Q: What does ωB97M-V//ωB97X-D3(BJ) give for the gas-phase ion-pair formation e⁻ + Ir(NMe2) → Ir⁻ + NMe2⁺ + e⁻ (remark: not checked against measurements; a ground state's spin is unsure; the ion is taken intact, though it has a lower isomer)?
A: The minimum energy thermochemically required for the reaction at 0 K is 10.16 eV.